crystal	symmetry	system	method	remark	surface energy per unit area [J/m²]
chalcopyrite As2BeSn	-	(110) face, 7.9 Å film	r²SCAN+rVV10	doubtful: it includes the strain energy of another functional's geometry	1.0
FePd	P6_3/mmc, no. 194	(10-10) face, 7.0 Å film	DFT-PBEsol	-	1.8